DFT results

rev-vdW-DF2 run on Ni(dmap)2 adsorbed on Ni/Si-terminated NiSi(111) precovered with 3.9 CH3 per nm², 1.54 nm² cell, dmap: 1-dimethylamino-2-propoxide (remark: a bond is so stretched that an adsorbate may be little more than its pieces) finished: minimum bond length from adsorbed-species nickel to surface silicon = 2.15 Å, shortest Ni_ads–Ni_surf distance = 2.65 Å, minimum bond length from adsorbed-species oxygen to surface silicon = 1.69 Å, max. C-C bond length (adsorbate) = 1.54 Å, maximum C-O bond length within the adsorbate = 1.46 Å, maximum C-N bond length within the adsorbate = 1.50 Å
rev-vdW-DF2 run on the reaction CO* → C* + O* on Rh(100) (remark: this method missed its lab check) finished: forward activation barrier from the adsorbed reactant = 2.00 eV, E_TS − E(gas-phase reactant) = -0.12 eV
PBE0-D3(BJ)//ωB97X-D3(BJ) run on gas-phase dissociative ionization e⁻ + HfCp(NMe2) → HfCp + NMe2⁺ (rearranged) + 2 e⁻ (remark: not checked against measurements) finished: E_th (thermochemical, 0 K) = 9.66 eV
r2SCAN+rVV10 run on originally adsorbate-free Si(100) with buckled dimer rows in p(2×2) order, with 13.5 F nm⁻² added by adsorption, periodic surface cell, 1.18 nm² in area (remark: a rebuilt layer, which a real surface needn't reach; from a provisional projection) finished: ⟨ICOHP⟩ of intact Si–Si back bonds, before modification, surface Si sites taking up 2 added F = -5.38 eV, avg. ICOHP (Si–Si back bonds, intact), after modification, surface Si bound to 2 added F = -5.90 eV